Calculated properties

| compound | space group | system | theory | remark | result |
|---|---|---|---|---|---|
| Sc-doped wurtzite AlN with Sc on 41.7% of cation sites | - | (0001) film at +2% biaxial strain, one quasi-random Al28Sc20N48 cell, single domain | r²SCAN | not checked against measurements; functionals disagree widely | effective piezoelectric coefficient d33,f of a clamped film along the film normal 28.79 pm/V |
| amorphous In-Ga-Zn-O (In:Ga:Zn = 2:2:1) | - | In atom (bonded to 5 O; to 6 O without the defect; 2.63 Å from the defect) at interstitial H (charge -1; as H on metal; nearest metals Zn at 1.6 Å, In at 2.3 Å, In at 2.6 Å, Ga at 3.4 Å and In at 3.6 Å) | LAK on r2SCAN geometries | such values missed their lab check, which had only other elements; a learned potential made the glass; usually not the lowest form at this charge | ¹¹⁵In nuclear quadrupole coupling constant (C_Q) 218 MHz |
| gaseous Mo(NtBu)2(NH2)2 | - | name: diamidobis(tert-butylimido)molybdenum | binary-encounter-Bethe (BEB) theory on Hartree-Fock orbitals with an ωB97M-V threshold | not checked against measurements; Hartree-Fock's electronic state may differ from DFT's | total electron-impact ionization cross section Q_ion(10 eV) 0.388 Å²; total electron-impact ionization cross section Q_ion(12 eV) 1.40 Å²; total electron-impact ionization cross section Q_ion(15 eV) 4.09 Å²; total electron-impact ionization cross section Q_ion(20 eV) 11.4 Å²; total electron-impact ionization cross section Q_ion(30 eV) 22.4 Å²; total electron-impact ionization cross section Q_ion(50 eV) 31.9 Å² |
| NiSi2 | Fm-3m, cubic | (1 0 0) facet, outer planes as cut: Ni/Si2/Ni/Si2 at depths of 0.0/1.4/2.7/4.1 Å | r2SCAN+rVV10//rev-vdW-DF2 | not checked against measurements | surface energy σ (at mid-range chemical potentials) 2.09 J m-2 |
| the product complex of the gas-phase ligand exchange VCl4 + Al(CH3)3 → V(CH3)Cl3 + Al(CH3)2Cl | - | doublet | PBE0-D3(BJ)//ωB97X-D3(BJ) | not checked against measurements | 298 K enthalpy referenced to the isolated reactants -113.9 kJ mol⁻¹ |
| gaseous TeF2 | - | name: tellurium difluoride | binary-encounter-Bethe (BEB) theory on Hartree-Fock orbitals with an ωB97M-V threshold | not checked against measurements | maximum total ionisation cross section by electron impact 5.95 Å²; energy of the electron-impact ionisation cross-section maximum 86 eV |
| amorphous In-Ga-Zn-O (In:Ga:Zn = 1:2:1) | - | O atom (bonded to 1 Ga and 2 Zn at 1.82 to 1.90 Å), defect-free, quenched sample 1 | r²SCAN | such values missed their lab check; a learned potential made the glass | oxygen-17 quadrupolar coupling C_Q 5.05 MHz; η_Q 0.21 |
| oxygen vacancy in amorphous In–Ga–Zn–O (In:Ga:Zn = 2:1:1) | - | - | HSE | a learned potential made the glass; not checked against measurements | inter-site standard deviation of the lowest single-step vacancy migration energy, charge +2 0.27 eV |